Simulation summary

crystal, symmetry, system, theory, result
intermetallic CaMgGa3, I-4m2, on the lattice of CaZnGa3, r2SCAN, avg. NN distance r_NN 2.624 Å; mean Mg-site bond distance (CN = 4) 2.597 Å
Na2 O6 Se1 Si1, R3, -, PBEsol, volume 11 Å³ per atom